Computed values

We ran HSE on a nearest-neighbor Be_Ga–Va_Ga pair in α-gallium mononitride (charge -1, spin 3/2, about C1 symmetry, nucleus: Ga with 4 N at 1.93 to 1.96 Å, 1.93 Å from the atom with the most spin) (remark: the isotropic part lacks core polarization) and found that its principal value of A(⁶⁹Ga) closest to zero is -38.6 MHz, its middle principal value of A(⁶⁹Ga) by magnitude is -40.1 MHz and its ⁶⁹Ga principal hyperfine coupling constant (largest in magnitude) is -40.8 MHz.